DFT results

1. HfTi5Pt6 (Cmmm): r²SCAN Curie temperature 152 K, Weiss temperature θW 239 K
2. HfTiMnFe (P4mm, No. 99): r²SCAN elastic stiffness constant C66 24.5 GPa